Simulation summary

| Compound | System | Method | Remark | Greatest height of the film's O beyond its outermost cations [Å] |
|---|---|---|---|---|
| ferroelectric Pca2_1 ZrO2(001) film sandwiched between Ti-terminated TiN(111) electrodes under short-circuit conditions | 8 cation planes thick, rock-salt TiN strained to fit the film, abrupt single-domain model, polarization counted from cubic fluorite, with 1/2 N added for each outermost cation at its top interface, polarized toward the top interface, at the interface that the polarization points toward | r²SCAN+rVV10 | not checked against measurements; the film reconstructed here | 1.58 |
| metal-ferroelectric-metal stack of (111)-oriented Pca2_1 Hf0.5Zr0.5O2 and Ir(111) electrodes at zero bias | 6 cation planes thick, ordered alloy, fcc Ir strained to fit the film, abrupt single-domain model, polarization counted from cubic fluorite, with 1/2 N added for each outermost cation at its top interface, polarized away from the top interface, at the interface that the polarization points away from | r²SCAN+rVV10 | not checked against measurements | 1.29 |